First-principles data

gaseous CaH, name: calcium monohydride
functional: ωB97X-D3(BJ)
Ca-H distance: 1.999 Å

amorphous Si2N2O slab bearing NH2 (1.7 nm⁻²), OH (3.4 nm⁻²) and NH (3.4 nm⁻²), reaction O-[C3H9Si]* + HfCl4 → O-HfCl3* + [C3H9Si]Cl at a full inhibitor layer of (dimethylamino)trimethylsilane (bound by SiMe3(NMe2) + H* → SiC3H9* + C2H7N; 2.5 per nm²), 1.18 nm² cell, gas at 10 Pa
functional: transition-state theory on ωB97M-V//r2SCAN+rVV10
remark: not checked against measurements; its edge-sharing tetrahedra may be unusually reactive; one patch of a glass that a learned potential made; the slab has a lower form; with estimated vibrations
Arrhenius activation energy of the reaction from the adsorbed state (250 °C): 1.96 eV
log10 of the rate constant of the reaction from the adsorbed state in s⁻¹ (250 °C): -5.8
log10 of the reverse rate constant in s⁻¹ (250 °C): 3.0
log10 of the reaction probability per collision (250 °C): -17.1

amorphous InGaZnO4, Ga atom (bonded to 4 O; 3.70 Å from the defect) at interstitial H (charge +1; as a hydroxyl; nearest metals In at 2.4 Å, In at 2.6 Å, Ga at 2.9 Å, In at 3.0 Å and Ga at 3.1 Å)
functional: r2SCAN
remark: not checked against measurements; a learned potential made the glass; without the cell's charged background, about 0.2 eV higher per unit of positive charge; with the core hole its sign may differ
initial-state Ga 1s binding-energy shift (relative to its element's mean in the defect-free film): 0.14 eV
initial-state Ga 1s binding-energy shift (relative to the same atom without the defect): 0.07 eV

V_Al at the Al/Cu-terminated C2/m CuAl(100) surface, ideal cut, lowest-energy termination, cell with β = 125°
functional: r2SCAN
remark: not checked against measurements; its lowest form is Al vacancy plus Cu vacancy plus Cu adatom; this ideal face wouldn't be stable in equilibrium
Vineyard attempt frequency (across [0-10]): 200 THz
magnitude of the saddle's imaginary frequency (across [0-10]): 3.2 THz

substitutional Bi on the In site in freestanding InSe monolayer
functional: r2SCAN+rVV10
remark: such values missed their lab check
transition level above valence band (+2/+1): -0.21 eV
transition level below conduction band (+2/+1): 2.28 eV
transition level relative to the vacuum level (+2/+1): -6.48 eV
transition level above valence band (+1/0): 0.38 eV
transition level below conduction band (+1/0): 1.69 eV
transition level relative to the vacuum level (+1/0): -5.88 eV

monoclinic As2Se3 in C2/m, As-site Ru, on the 4i site with 6 Se neighbours at a mean 2.68 Å, in the growth that favours it most, with chemical potentials relative to the elements of -1.42 eV for Ru and -0.14 eV for As
functional: r2SCAN+rVV10 with HSE06 band edges
remark: not checked against measurements
formation energy with Fermi level at valence band top (charge +1): 0.64 eV
formation energy with Fermi level at valence band top (charge 0): 0.90 eV
formation energy with Fermi level at valence band top (charge -1): 1.55 eV
formation energy with Fermi level at valence band top (charge -2): 2.88 eV
formation energy with Fermi level at valence band top (charge -3): 3.55 eV
formation energy with Fermi level in mid gap: 0.90 eV

Ru(0001), with a quarter layer of O in hcp hollows (2×2), surface Ru atom (bonded to 9 Ru, and to N of the adsorbate; 1.1 Å below the adsorbate-free surface's top heavy atom) beside intact adsorbed NMe3, coverage 0.99 per nm²
functional: r2SCAN on r2SCAN+rVV10 geometries
Bader charge of Ru (ground state): 0.11 e
Bader charge of Ru (with the core hole, counting its charge): -0.17 e

Si(100)-p(2×2) (clean, buckled dimers), surface Si atom (bonded to 3 Si, and to Hf of the adsorbate; 0.2 Å below the adsorbate-free surface's top heavy atom; one of 2 alike) beside intact adsorbed HfI4, coverage 0.85 per nm²
functional: r2SCAN+rVV10
shortest bond length Si-Si: 2.34 Å
longest bond length Si-Si: 2.42 Å
bond length Si-Hf (to the adsorbate): 2.69 Å

the gas-phase dissociative electron attachment e⁻ + RuOCl3 → RuOCl2⁻ + Cl
functional: B2GP-PLYP-D3(BJ)//ωB97X-D3(BJ)
remark: not checked against measurements
thermochemical threshold energy at 0 K: -0.47 eV

clean Ir(111) surface, surface Ir atom (bonded to 9 Ir, and to O of the adsorbate; 0.1 Å above the adsorbate-free surface's top heavy atom) beside intact adsorbed EtCOOH, coverage 0.98 per nm²
functional: PBEsol ΔSCF on r2SCAN+rVV10 geometries
remark: its lab check passed, but had no case like this
core-level Ir 4f7/2 binding energy (from the Fermi level, calibrated to one measured line): 60.71 eV
core-level Ir 4f7/2 binding-energy shift (relative to the substrate's own line): -0.10 eV

the reaction Al(N(CH3)2)F* → AlF* + N(CH3)2* on Al/Ni-terminated NiAl(110)
functional: harmonic transition-state theory on optB88-vdW//rev-vdW-DF2
remark: the same calculation in rev-vdW-DF2 missed its lab check on barriers
log10 of the forward rate constant in s⁻¹ (200 °C): 1.1
log10 of the forward rate constant in s⁻¹ (300 °C): 3.1
log10 of the forward rate constant in s⁻¹ (400 °C): 4.5
log10 of the backward rate constant in s⁻¹ (300 °C, per site at unit coverages): 10.4

hydroxylated (-111) facet of monoclinic HfO2 carrying 2.3 terminal OH per nm², 2.3 bridging OH per nm² and 2.3 H2O per nm², etch step *Hf + *OH + HCl(g) + H2O(g) → *Hf-Cl + H2O(g) + H2O(g) (HCl turning OH into H2O, with H2O as the proton's relay), 1.31 nm² cell
functional: ωB97M-V//r2SCAN+rVV10
remark: not checked against measurements
co-adsorption energy of both molecules before reaction (negative if bound): -1.31 eV
reaction energy (from the separated reactants to the separated products): -0.45 eV
reaction energy (from the separated reactants to the adsorbed products, before desorption): -1.96 eV
desorption energy of both gaseous products: 1.51 eV

ZnO (P63mc) with Mo on 2.08% of the Zn sites (8.8×10²⁰ cm⁻³), periodic array of neutral dopants, at the undoped r2SCAN lattice, no spin-orbit coupling
functional: TASK on r2SCAN geometries
remark: not checked against measurements
mean energy of the second-lowest majority-spin Mo d level in the conduction band (above the valence band edge): 3.77 eV
bottom of the second-lowest majority-spin Mo d level in the conduction band (above the valence band edge): 3.61 eV
top of the second-lowest majority-spin Mo d level in the conduction band (above the valence band edge): 4.00 eV
filling of the second-lowest majority-spin Mo d level in the conduction band: 0.0 %
share on Mo of the second-lowest majority-spin Mo d level in the conduction band: 50 %

Al(CH3)3F(ads) → Al(CH3)2F(ads) + CH3(ads) on RuAl(100) with Al termination
functional: optB88-vdW//rev-vdW-DF2
remark: the same calculation in rev-vdW-DF2 missed its lab check; the saddle has no imaginary mode on a rigid slab
activation barrier from the adsorbed reactant: 0.06 eV

freestanding (0001)-oriented film of wurtzite ZnO (P63mc, 6 cation layers thick), bare, faces named by its polarization as cut
functional: PBEsol on r2SCAN+rVV10 geometries
remark: not checked against measurements; the film left that phase as it relaxed, and what it became depends on the search
excess energy per surface area (mean of both faces, relative to the crystal): 1.577 J/m²
energy relative to the bulk wurtzite (P63mc) phase: 296.5 meV per cation
vacuum level at the polarization's positive face minus that at its negative face: 0.00 eV

a-Si3N4 with 4.3 NH2/nm² and 4.3 NH/nm², reaction [C4H7O2]* + Ru(EtCp)2 → EtCp* + [C4H7O2]Ru(EtCp) (Ru(EtCp)2 = bis(ethylcyclopentadienyl)ruthenium) at a full inhibitor layer of butanoic acid (bound by nPrCOOH + NH2* → C4H7O2* + NH3; 4.3 per nm²), less one molecule per cell,, 1.16 nm² cell, gas at 10 Pa
functional: transition-state theory on rev-vdW-DF2//r2SCAN+rVV10
remark: not checked against measurements; from a constrained structure, not a true saddle; its edge-sharing tetrahedra may be unusually reactive; one patch of a glass that a learned potential made; the final products' energy is unknown; the slab has a lower form; with estimated vibrations
log10 of the net rate per site in s⁻¹, ignoring competing reactions (150 °C): -56.3
log10 of the net rate per site in s⁻¹, ignoring competing reactions (250 °C): -45.8
log10 of the net rate per site in s⁻¹, ignoring competing reactions (350 °C): -38.7

In-Ga-Zn oxide (amorphous, 2:1:2 metal atomic ratio), In atom (bonded to 6 O; to 5 O without the defect; 2.81 Å from the defect) at interstitial H (charge -1; as a hydroxyl; nearest metals Zn at 2.5 Å, In at 2.6 Å, Ga at 2.6 Å, Zn at 2.6 Å and Zn at 2.7 Å)
functional: LAK on r2SCAN geometries
remark: such values missed their lab check, which had only other elements; a learned potential made the glass; it may ionize in a larger cell; metals trap two of the electrons, and in HSE06 such forms are almost never as stable as charge +1
quadrupole coupling C_Q of ¹¹⁵In: 185 MHz

hydroxyl-covered (0001) face of alpha-Al2O3 bearing 15.3 bridged OH groups per square nanometre, O atom (in Cl3HMoO; bonded to H and Mo; accepting an H bond from O) of the adsorbed product of the step O-MoCl4* + H2O → O-MoCl3(OH)* + HCl (earlier: MoCl5 binds at O-H and loses Cl as HCl), coverage 0.73 per nm²
functional: HSE06 ΔSCF on r2SCAN+rVV10 geometries
remark: its lab check passed, but had no case like this; the product may have lower forms
core-level O 1s binding energy (from the vacuum level of the adsorbate-free surface, calibrated to one measured line): 535.68 eV
core-level O 1s binding-energy shift (relative to the substrate's own line): 1.52 eV

a regular Si-O bond near the interface of SiO2 on the polar faces of 4H-SiC, 0.1 Å into the amorphous SiO2 from interface 1, the Si face, (0001), of 4H-SiC against SiO2, total charge 0, reaction: Si-O + H2 → Si-H + H-O
functional: r2SCAN + transition-state theory with a kT/h prefactor
remark: one path at one site in one model; the reactants have a lower arrangement; not checked against measurements
log10 of the zero-point-corrected forward rate per second (at 125 °C): -2.5
log10 of the zero-point-corrected forward rate per second (at 400 °C): 4.1

fifth transition state in the aqueous cleavage of the Si-N bond of Si(NH2)F2-NHSiH3 (a cluster model of silicon nitride) by F⁻, 3 further explicit waters, etchant at 1 mol/L, associative path; at this point: H transfer
functional: B3LYP-D4/C-PCM
Si-N distance (bond to the leaving group): 1.899 Å
magnitude of the imaginary frequency: 866 cm-1

O vacancy with added 2 F near the interface of Si4O5N2 on Si(001), 0.3 Å into the amorphous Si4O5N2 from interface 1
functional: r2SCAN
remark: one site in one model; not checked against measurements
binding energy (positive if bound) relative to 2 separate atoms of interstitial F 4.7 Å into the amorphous Si4O5N2 (Fermi level at the VBM of Si): 3.17 eV
binding energy (positive if bound) relative to 2 separate atoms of interstitial F 4.7 Å into the amorphous Si4O5N2 (Fermi level at mid-gap of Si): 2.41 eV
binding energy (positive if bound) relative to 2 separate atoms of interstitial F 4.7 Å into the amorphous Si4O5N2 (Fermi level at the CBM of Si): 1.65 eV

atomic O adsorbed on bare Si0.5Ge0.5(100), with buckled dimers (p(2×2)), coverage 0.82 per nm²
functional: r2SCAN+rVV10
remark: this method missed its lab check; one random arrangement of the alloy; a bond of the surface opens
adsorption energy (negative if bound): -6.67 eV
adsorption energy (against half a free O2 molecule): -3.83 eV

amorphous indium-zinc oxide (5:1 In:Zn), O atom (bonded to 4 In; to 3 In and 1 Zn without the defect; 3.45 Å from the defect) at interstitial H (charge -1; as a hydroxyl; nearest metals Zn at 2.5 Å, In at 2.6 Å, In at 2.8 Å, In at 2.9 Å and In at 2.9 Å)
functional: LAK on r2SCAN geometries
remark: such values missed their lab check; a learned potential made the glass; it may ionize in a larger cell; metals trap two of the electrons, and in HSE06 such forms are almost never as stable as charge +1; includes a lasting rearrangement of the glass
quadrupole coupling C_Q of ¹⁷O: 2.20 MHz

gaseous Ni(CH3O)(acac), acac: acetylacetonate
functional: ωB97M-V//ωB97X-D3(BJ)
ground-state spin multiplicity: 3

normal near-interface Si-Si bond with H introduced at the site in model 2 of the SiO2/Si(001) stack, 1.9 Å into the Si from interface 1
functional: r2SCAN
remark: one site in one model; shallow levels aren't counted; the passivant doesn't stay bonded at the defect; the defect moves or rebonds away from this site; includes a wider rearrangement of the stack
stable charge with the Fermi level at the VBM of Si: 1 e
stable charge with the Fermi level at the CBM of Si: -1 e

aqueous-phase H2O2 oxidation of the SiH(SiH3)F-SiH3 cluster model of Si at its Si-Si bond, 3 further explicit waters, etchant at 1 mol/L, multistep oxidation
functional: LC-ωPBE-D3(BJ)/SMD//B3LYP-D4
remark: this method missed its lab check
Gibbs energy barrier at 25 °C (largest rise from the reactants or any minimum reached first): 88.3 kJ/mol
log10 of the Eyring rate per bond in s⁻¹ (25 °C, 1 mol/L of etchant): -2.7

AlCl2I adsorbed on Al/Rh-terminated RhAl(110)
functional: rev-vdW-DF2
remark: a pose with a barely broken bond is lower; some starts fell apart, so it may be short-lived
Al-I bond length within the adsorbate: 2.73 Å

the reaction Cu(acac)2* → Cu(acac)* + acac* on Al-terminated θ-CuAl2(001) precovered with 2.7 C2H5 per nm², 1.83 nm² cell, acac: acetylacetonate
functional: rev-vdW-DF2
remark: this method missed its lab check on clean surfaces' barriers; the surface itself rearranges; a bond is so stretched that an adsorbate may be little more than its pieces; it may split as it lands; the saddle has no imaginary mode on a rigid slab
activation barrier from the adsorbed reactant: 0.31 eV

rutile O2Sn, O-site vacancy, charge 0
functional: r2SCAN
remark: such values missed their lab check, which had only other elements
initial-state Sn 3d binding-energy shift from the perfect crystal (mean over 2 atoms 2.0 Å from the defect's centre, the lower in value of 2 sorts there): 0.16 eV
initial-state Sn 3d binding-energy shift from the perfect crystal (one atom 2.0 Å from the defect's centre, the higher in value of 2 sorts there): 0.33 eV

clean anatase TiO2(101), Cl atom (in Cl3MoO; bonded to Mo; Cl-Mo 2.25 Å) of reacted MoOCl4 (split into Cl3MoO (on O and Ti) and Cl (on Ti)), coverage 0.86 per nm²
functional: r2SCAN on r2SCAN+rVV10 geometries
remark: other products may be lower
Bader charge of Cl (ground state): -0.38 e
Bader charge of Cl (with the core hole, counting its charge): 0.13 e
adsorbate's gain of Bader electrons with the core hole (which overstates the charge transfer): 0.27

elementary step acac* + CH3OH* -> Hacac* + CH3O* on the Rh(211) surface, Hacac: acetylacetone (enol), acac: acetylacetonate
functional: harmonic transition-state theory on optB88-vdW//rev-vdW-DF2
remark: the same calculation in rev-vdW-DF2 missed its lab check on barriers
log10 of the forward rate constant in s⁻¹ (200 °C, per site at unit coverages): 9.2
log10 of the forward rate constant in s⁻¹ (300 °C, per site at unit coverages): 9.6
log10 of the forward rate constant in s⁻¹ (400 °C, per site at unit coverages): 9.9
log10 of the backward rate constant in s⁻¹ (300 °C, per site at unit coverages): 8.7

amorphous indium-zinc oxide (1:5 In:Zn), O atom (bonded to 1 In and 3 Zn; 3.60 Å from the defect) at interstitial H (charge +1; as a hydroxyl; nearest metals Zn at 2.4 Å, In at 2.8 Å, Zn at 2.8 Å, Zn at 2.8 Å and In at 2.9 Å)
functional: LAK on r2SCAN geometries
remark: such values missed their lab check; a learned potential made the glass; includes a lasting rearrangement of the glass
quadrupole coupling C_Q of ¹⁷O: -1.92 MHz